DFT results

formula & space group & system & theory & mean in-plane tensile surface stress [N/m] \\
\hline
cubic Laves phase Al$_{2}$Lu(110) slab & Fd$\bar{3}$m & top layer half a layer of Al, then LuAl & r2SCAN meta-GGA & 0.8 \\
C$_{12}$H$_{6}$Li$_{2}$O$_{4}$(102) slab & P2$_{1}$/c & top layer 2 H, then O & r2SCAN+rVV10 & 0.0 \\
Ba$_{3}$C$_{3}$CoN$_{3}$(10$\bar{1}$0) slab & P6$_{3}$/m & top layer N, then Ba & r2SCAN meta-GGA & 0.5 \\
Al$_{2}$Ni$_{4}$Y$_{3}$(001) slab & C2/m & top layer Y, then Ni & r2SCAN meta-GGA & 1.0 \\
NiRh$_{2}$S$_{4}$(111) slab & Fd$\bar{3}$m & top layer half a layer of Rh, then Ni & r2SCAN meta-GGA & 0.2 \\
PdS$_{3}$Si(20$\bar{1}$) slab & C2/m & top layer S, then Pd & r2SCAN+rVV10 & 0.0 \\
As$_{4}$S$_{3}$Se$_{2}$(010) slab & C2/c & top layer S, then Se$_{2}$S$_{2}$ & r2SCAN+rVV10 & -0.1 \\
Pd$_{2}$SnZr(100) slab & Fm$\bar{3}$m & top layer half a layer of Pd, then ZrSn & r2SCAN meta-GGA & 1.5 \\
CoZr$_{2}$(101) slab & I4/mcm & top layer Zr, then Co & r2SCAN meta-GGA & 1.7 \\
GeNi$_{2}$Zn$_{3}$(100) slab & Fd$\bar{3}$m & top layer half a layer of Zn, then Zn & r2SCAN meta-GGA & 1.2 \\
NbRh(001) slab & Pmma & top layer Rh, then 2 Nb & r2SCAN meta-GGA & 1.5 \\
CrF$_{6}$Nb(001) slab & I4/mmm & top layer F, then CrNbF$_{4}$ & r2SCAN+U & 1.2 \\